Computed values

r²SCAN gives the NiHf(BO3)2(01-12) surface [R-3, no. 148] an E_surf of 1.02 J m-2. r²SCAN predicts that the (111) surface of SnO(SO4) [C2/c] (remark: may be polar) has an E_surf of 0.73 J m-2. r²SCAN gives the (1-10) face of calcium lead zirconium oxide Ca2PbZrO6 [P-1, no. 2] an E_surf of 1.03 J m-2. r²SCAN gives the (213) face of cadmium niobium oxide Cd2Nb2O7 [I41md, no. 109] (remark: may be polar) an E_surf of 1.23 J m-2.